Simulation summary

compound & symmetry & case & method & result \\
\hline
Sr2CaMg6 & P6/mmm & - & r2SCAN & L* 85; CIE 1976 a* coordinate 3; b* 2; C* 4 \\
RbKVSeS$_{2}$ & C2/m, monoclinic & - & r2SCAN+rVV10 & magnitude of e²qQ/h at the K site 1.48 MHz; frequency of the uppermost K NQR line 0.746 MHz; V-site V$_{zz}$ 6.11 ×10²¹ V/m²; EFG asymmetry parameter η at the V site 0.50; magnitude of e²qQ/h at the V site 7.69 MHz; frequency of the uppermost V NQR line 1.60 MHz \\
Nb$_{2}$Rh$_{9}$Zn & P4/mmm, tetragonal & - & r2SCAN & dip position in the reflection spectrum 510 nm; reflectivity at the dip 63 % \\
CaSn$_{7}$ & Fm$\bar{3}$m, cubic & - & r2SCAN & average Bader volume of Ca 14.6 Å^3; average Bader volume of Sn 28.8 Å^3 \\
BaSr$_{3}$Ni & I4mm, tetragonal & - & r2SCAN+rVV10 & interband imaginary permittivity ε″ at 3 eV 4.6; interband imaginary permittivity ε″ at 5 eV 1.2 \\
Pd$_{5}$Cu$_{4}$Ga & P4/mmm, tetragonal & - & r2SCAN & DOS at the Fermi level 0.25 per eV per atom \\
Zn$_{2}$GeSe$_{4}$ & I$\bar{4}$2m, tetragonal & - & r2SCAN & C11 61.0 GPa; C12 22.3 GPa; C13 35.2 GPa; C33 62.7 GPa; C44 36.3 GPa; C66 27.2 GPa \\
ordered BaTe$_{0.75}$Se$_{0.25}$ & Pmmm, orthorhombic & - & r2SCAN+rVV10 & ratio of bulk modulus to shear modulus 1.73; longitudinal sound velocity v$_{L}$ 3.45 km s⁻¹; transverse speed of sound 1.97 km s⁻¹; mean sound velocity v$_{m}$ 2.19 km s⁻¹; Debye temperature (Θ$_{D}$) 188 K; glass limit of κ$_{lat}$ 0.34 W/m·K \\
CH2N4 & P1 & - & r2SCAN+rVV10 & ratio of bulk modulus to shear modulus 2.14; longitudinal sound velocity v$_{L}$ 4.28 km s⁻¹; transverse speed of sound 2.30 km s⁻¹; mean sound velocity v$_{m}$ 2.57 km s⁻¹; Debye temperature (Θ$_{D}$) 354 K; glass limit of κ$_{lat}$ 1.1 W/m·K \\
Ba$_{2}$Ti$_{6}$O$_{11}$N$_{2}$ & C2/m, monoclinic & - & r2SCAN & magnitude of e²qQ/h at the N site 0.599 MHz; frequency of the uppermost N NQR line 0.571 MHz \\
Y$_{2}$O$_{2}$S & Immm, orthorhombic & - & r2SCAN + spin-orbit coupling & valence-band spin splitting 0.00 meV; coefficient α of the SOC-induced valence-band spin splitting 0.00 eV Å; energy separation of the spin-split conduction bands 0.00 meV; spin-splitting coefficient α$_{CB}$ 0.00 eV Å \\
BiPSe$_{4}$ & C2/c, monoclinic & - & r2SCAN+rVV10 & electron effective mass m* 0.50 m_0 \\
Mg2CoSi2 & C2/m & - & r2SCAN & average volume per atom 15.5 A^3/atom \\
Pu$_{2}$HCl$_{3}$ & C2/m, monoclinic & - & r2SCAN & theoretical band gap 0.00 eV \\
La$_{2}$SbS$_{5}$Br & Pnma, orthorhombic & - & r2SCAN & first-neighbor distance r(S–S) 2.08 Å; Sb–S nearest-neighbor distance 2.40 Å; La–S nearest-neighbor distance 2.98 Å; La–Br nearest-neighbor distance 3.15 Å \\
Ba$_{2}$RuH$_{6}$ & Fm$\bar{3}$m, cubic & 99Ru Mössbauer spectroscopy & r2SCAN & isomer shift at Ru nuclei with respect to a metallic Ru absorber -0.22 mm/s; e²qQ for Ru 0.00 mm/s \\